Simulation summary

Q: What does AM05 give for Nb₂Ir₃ (Immm)?
A: The average volume per atom is 15.3 Å3/atom.

Task: estimate the PET-OMAD-S (machine-learned potential) result for CsAgAsCl₆ (C2) (+1% [001] uniaxial strain).
Answer: average volume per atom 32.6 Å3/atom

Task: estimate the AM05 result for Ba₂RhVO₆ (Fm-3m).
Answer: average volume per atom 12.3 Å3/atom

Q: What does SevenNet-0 (machine-learned potential) give for CsRb₂BiF₆ (R3)?
A: The average volume per atom is 23.8 Å3/atom.